{"compound": "AlGaPdNi", "space_group": "F-43m", "method": "optB88-vdW", "V/N [Å³/atom]": 13.5}
{"compound": "NiZrHf2", "space_group": "P4/mmm", "method": "SevenNet-0 (machine-learned potential)", "lowest zone-center optical phonon frequency (negative if imaginary) [cm⁻¹]": 59.05}
{"compound": "SnAs", "space_group": "P63/mmc", "method": "r2SCAN", "crystal density [g cm⁻³]": 5.611, "⟨d_NN⟩ [angstrom]": 2.781, "unit-cell parameter a [angstrom]": 4.817, "cell parameter along the c axis [angstrom]": 5.703, "average distance from the Sn site to its 4 nearest neighbors [angstrom]": 2.799}
{"compound": "SnMnIn2S4", "space_group": "I-42m", "method": "PBEsol", "maximum zone-centre phonon frequency ω_max of the modelled cell [cm⁻¹]": 346.1, "highest spin moment of any atom [μB]": 4.078}
{"compound": "Pd2LaSrP2", "space_group": "P-3m1", "method": "r2SCAN", "lowest zone-center optical phonon frequency (negative if imaginary) [cm⁻¹]": 83.59}
{"compound": "AlCuNiHf", "space_group": "F-43m", "method": "HSE06", "C44 [GPa]": 71.64, "ν_VRH": 0.333, "polycrystalline longitudinal elastic wave velocity v_l [km s⁻¹]": 4.924, "polycrystalline shear wave velocity [km s⁻¹]": 2.465, "Debye temperature Θ_D from the average sound velocity [K]": 338.9}
{"compound": "Ba3Y4O9", "space_group": "R-3", "system": "on the lattice of Ba3In4O9", "method": "PBEsol", "remark": "without LO-TO splitting", "highest Γ-point phonon frequency [cm⁻¹]": 767}
{"compound": "AsVO4", "space_group": "I41/amd", "method": "HSE06", "calculated minimum direct band gap [eV]": 2.439}
{"compound": "BeZnTe2", "space_group": "R3m", "system": "+1.5% biaxial strain in the (0001) plane", "method": "PBEsol", "V/N [Å³/atom]": 25.6}
{"compound": "V2CaBa2O8", "space_group": "R-3m", "method": "PBEsol", "remark": "without LO-TO splitting", "highest Γ-point phonon frequency [cm⁻¹]": 925}
{"compound": "GaIn3SbAs3", "space_group": "Amm2", "system": "+1.2% biaxial strain in the (100) plane", "method": "PBEsol", "calculated band gap [eV]": 0.00}
{"compound": "ZnHgBe2Te4", "space_group": "Pmm2", "method": "r2SCAN", "CBM effective mass [m_0]": 0.28}